- Mo substituting for Al at the (211) twin boundary of θ-CuAl2, areal solute density 1.36 atoms/nm²: RPBE (remark: not checked against measurements; may include another fault beside the boundary) segregation energy at the most favorable site relative to the corresponding bulk CuAl2 site, negative if segregating -0.84 eV